Simulation summary

Q: What does DFT-LDA give for a (010)-oriented surface of Ti6CoCu5 (Cmm2, no. 35) (6.5 Å film)?
A: The work function is 4.4 eV.